Ga9Rh3Sc2 (space group C2/c, no. 15), elements: metals by r2SCAN => minimum site-exchange energy of two unlike atoms 1.81 eV
LaIn3Te6 (space group P4/ncc), elements: metals by r²SCAN+rVV10 => minimum site-exchange energy of two unlike atoms 1.47 eV